Computed values

trigonal Hf2N3Ra(0001) slab (space group P-3m1, no. 164) / r²SCAN / surface energy 0.33 J/m2